Task: estimate the MS-B86bl result for tetragonal SrPdAgAs<sub>2</sub>(100) surface (space group P4/nmm, no. 129) (4.4 Å slab).
Answer: N(E) within ~0.2 eV of E<sub>F</sub> 0.433 states/eV per atom

Task: estimate the HSEsol result for a two-dimensional crystal of monoclinic TaWS<sub>3</sub>Se (space group Cm, no. 8) (3-layer).
Answer: N(E) within ~0.2 eV of E<sub>F</sub> 0.321 states/eV per atom

Task: estimate the LDA result for the (100) surface of NpAs2 (space group P4/nmm) (3.9 Å film).
Answer: N(E) within ~0.2 eV of E<sub>F</sub> 2.990 states/eV per atom, near-E<sub>F</sub> spin polarization 94.96 % and highest spin moment of any atom 3.071 μB

Q: What does r2SCAN-L give for the (100) surface of IrRhGe4 (space group I41/amd) (8.3 Å film)?
A: The N(E) within ~0.2 eV of E<sub>F</sub> is 0.525 states/eV per atom.

Q: What does r2SCAN give for the (100) surface of BaCuSn (space group P4/nmm) (4.7 Å film) (remark: doubtful)?
A: The N(E) within ~0.2 eV of E<sub>F</sub> is 0.468 states/eV per atom.

Task: estimate the HISS result for BaPdSi3 (space group I4mm).
Answer: N(E) within ~0.2 eV of E<sub>F</sub> 0.318 states/eV per atom

Q: What does HISS give for the (010) surface of Pd5Au2Zn2 (space group C2/m) (7.9 Å film) (remark: doubtful)?
A: The N(E) within ~0.2 eV of E<sub>F</sub> is 0.201 states/eV per atom.

Task: estimate the r2SCAN+D3(BJ)-ATM result for trigonal TaV<sub>3</sub>Ga<sub>2</sub>C<sub>2</sub>(11-20) surface (space group P3m1, no. 156) (7.4 Å slab).
Answer: N(E) within ~0.2 eV of E<sub>F</sub> 0.657 states/eV per atom

Task: estimate the HSE06 result for hexagonal Nb<sub>2</sub>Mn<sub>3</sub>Al(10-10) surface (space group P6<sub>3</sub>/mmc, no. 194) (4.2 Å slab).
Answer: N(E) within ~0.2 eV of E<sub>F</sub> 0.522 states/eV per atom, near-E<sub>F</sub> spin polarization 3.85 % and highest spin moment of any atom 4.095 μB

Q: What does r2SCAN+SOC give for tetragonal Pt<sub>4</sub>AuCu (space group P4/mmm, no. 123)?
A: The N(E) within ~0.2 eV of E<sub>F</sub> is 0.987 states/eV per atom.

Task: estimate the LDA result for the (111) surface of PuRh3 (space group Pm-3m) (4.5 Å film).
Answer: N(E) within ~0.2 eV of E<sub>F</sub> 3.961 states/eV per atom

Q: What does HSE06 give for hexagonal Ti<sub>4</sub>GaGeN<sub>2</sub>(11-20) surface (space group P-6m2, no. 187) (6.0 Å slab)?
A: The N(E) within ~0.2 eV of E<sub>F</sub> is 0.360 states/eV per atom.

Task: estimate the HSE06 result for orthorhombic HfTiSi(010) surface (space group Pnma, no. 62) (7.3 Å slab).
Answer: N(E) within ~0.2 eV of E<sub>F</sub> 0.712 states/eV per atom

Task: estimate the MS-PBEl result for tetragonal MnAuAg(110) surface (space group I4mm, no. 107) (11.8 Å slab) (remark: doubtful).
Answer: N(E) within ~0.2 eV of E<sub>F</sub> 0.407 states/eV per atom

Q: What does r2SCAN give for a (101) film of TaCu (about 10 Å thick ({221} on the underlying cubic axes), with Ni for the outermost Cu)?
A: The N(E) within ~0.2 eV of E<sub>F</sub> is 0.755 states/eV per atom.

Q: What does PBEsol give for hexagonal ScZr<sub>2</sub>Zn<sub>6</sub>(10-10) surface (space group P6/mmm, no. 191) (12.8 Å slab)?
A: The N(E) within ~0.2 eV of E<sub>F</sub> is 0.983 states/eV per atom.

Task: estimate the TASK result for trigonal Hf<sub>2</sub>ZrC<sub>2</sub>N (space group P-3m1, no. 164).
Answer: N(E) within ~0.2 eV of E<sub>F</sub> 0.141 states/eV per atom

Q: What does v2-sregTM give for tetragonal Ti<sub>2</sub>Ga<sub>5</sub>(100) surface (space group P4/mbm, no. 127) (13.6 Å slab)?
A: The N(E) within ~0.2 eV of E<sub>F</sub> is 0.798 states/eV per atom.

Q: What does r2SCAN give for hexagonal Ti<sub>4</sub>C<sub>2</sub>PSe(11-20) surface (space group P-6m2, no. 187) (8.0 Å slab)?
A: The N(E) within ~0.2 eV of E<sub>F</sub> is 0.453 states/eV per atom.

Q: What does HISS+SOC give for MgY2Au (space group P4/mmm)?
A: The N(E) within ~0.2 eV of E<sub>F</sub> is 0.528 states/eV per atom and the average Fermi velocity is 5.634 10⁵ m/s.

Task: estimate the HSEsol result for orthorhombic BaIrAs<sub>2</sub> (space group Cmcm, no. 63).
Answer: N(E) within ~0.2 eV of E<sub>F</sub> 0.299 states/eV per atom

Q: What does r2SCAN+SOC give for tetragonal Ba<sub>5</sub>AgZn<sub>4</sub> (space group P4/mmm, no. 123)?
A: The N(E) within ~0.2 eV of E<sub>F</sub> is 0.860 states/eV per atom.

Task: estimate the HSE06 result for orthorhombic TiCo<sub>2</sub>NiSi<sub>2</sub>(100) surface (space group Pmn2<sub>1</sub>, no. 31) (7.2 Å slab).
Answer: N(E) within ~0.2 eV of E<sub>F</sub> 0.281 states/eV per atom

Q: What does r2SCAN give for orthorhombic Ti<sub>3</sub>PN(110) surface (space group Cmcm, no. 63) (6.0 Å slab)?
A: The N(E) within ~0.2 eV of E<sub>F</sub> is 0.826 states/eV per atom.

Q: What does HSE12 give for trigonal LaZrPd<sub>2</sub>Sb<sub>2</sub>(11-20) surface (space group P-3m1, no. 164) (9.1 Å slab)?
A: The N(E) within ~0.2 eV of E<sub>F</sub> is 0.393 states/eV per atom.

Task: estimate the BEEF-vdW result for tetragonal SrIrCoB<sub>2</sub>(100) surface (space group I-4m2, no. 119) (3.7 Å slab) (remark: doubtful).
Answer: N(E) within ~0.2 eV of E<sub>F</sub> 0.550 states/eV per atom

Task: estimate the PBEsol result for the (10-10) surface of Fe2Co3Ge (space group P-3m1) (3.4 Å film) (remark: doubtful).
Answer: N(E) within ~0.2 eV of E<sub>F</sub> 0.933 states/eV per atom and near-E<sub>F</sub> spin polarization -56.68 %

Task: estimate the r2SCAN result for trigonal Pt<sub>7</sub>Au<sub>2</sub>(0001) surface (space group P-31m, no. 162) (13.7 Å slab).
Answer: N(E) within ~0.2 eV of E<sub>F</sub> 1.381 states/eV per atom

Q: What does PBEsol give for the (100) surface of Mn3Si (space group Pmmn) (6.1 Å film) (remark: doubtful)?
A: The N(E) within ~0.2 eV of E<sub>F</sub> is 1.004 states/eV per atom, the near-E<sub>F</sub> spin polarization is -19.72 % and the highest spin moment of any atom is 2.398 μB.

Task: estimate the PBEsol result for rhombohedral V<sub>4</sub>Cr(10-11) surface (space group R-3m, no. 166) (13.8 Å slab).
Answer: N(E) within ~0.2 eV of E<sub>F</sub> 1.285 states/eV per atom

Task: estimate the PBEsol result for tetragonal FeCo<sub>5</sub>Al<sub>4</sub>(110) surface (space group P4/mmm, no. 123) (8.0 Å slab).
Answer: N(E) within ~0.2 eV of E<sub>F</sub> 0.716 states/eV per atom, near-E<sub>F</sub> spin polarization -16.95 % and highest spin moment of any atom 2.830 μB

Task: estimate the r2SCAN result for cubic MnRhCoGa(110) surface (space group F-43m, no. 216) (6.2 Å slab).
Answer: N(E) within ~0.2 eV of E<sub>F</sub> 0.437 states/eV per atom, near-E<sub>F</sub> spin polarization -6.90 % and highest spin moment of any atom 4.026 μB